First-principles data

Within r2SCAN, Re-doped β-Ga2O3 (C2/m, 8.33% of Ga sites substituted, 3.2×10²¹ cm⁻³) (neutral impurity under periodic boundary conditions, site surrounded by 6 O, cell held at the undoped r2SCAN lattice, without spin-orbit coupling) (remark: not checked against measurements; dopant states pin the Fermi level, so the carrier count is an estimate) is found to have a computed mean position of the majority-spin Re d level in the band gap with respect to the valence band top of 2.68 eV, a computed bottom of the majority-spin Re d level in the gap, above the valence band edge of 2.41 eV, a computed top of the majority-spin Re d level in the gap above the valence band edge of 3.00 eV, a filling of the majority-spin Re d level in the gap of 100 % and a PDOS weight on Re of the majority-spin Re-d in-gap state of 78 %.